Calculated properties

layered perovskite Sr2MoO4 [I4/mmm], (110) surface, ending in half a plane of O over Sr2MoO2; DFT-r2SCAN; surface energy γ̄ (mean of top and bottom surfaces) 1.10 J/m2; isotropic part of the mean tensile surface stress 1.5 N/m